DFT results

crystal	space group	system	theory	result
tetragonal TaTi<sub>2</sub>	I4/mmm	(103)-oriented surface	DFT-PBE	work function φ 4.34 eV
45 nm of Si with 5.3×10²⁰ cm⁻³ P on 1×10¹⁸ cm⁻³ In, after 0.001 s at 1250 °C	-	-	VASP (LDA)	drive-in distance 5.56 nm; resistance per square 105 Ω/sq; junction abruptness 0.754 nm/decade; surface concentration of electrically active dopant 40.4 10¹⁹ cm⁻³
Ti4MoSn3	P-31m	-	DFT-r2SCAN	crystal density 7.14 g cm⁻³; energy relative to the most stable decomposition products 69 meV atom⁻¹; cohesive energy E<sub>c</sub> 4.57 eV per atom; total density of states (TDOS) at E<sub>F</sub> 0.56 per eV per atom
orthorhombic GaV<sub>3</sub>N	Cmcm	-	DFT-r2SCAN	crystal density 6.64 g cm⁻³; energy relative to the most stable decomposition products 4 meV atom⁻¹; cohesive energy E<sub>c</sub> 5.10 eV per atom; total density of states (TDOS) at E<sub>F</sub> 0.49 per eV per atom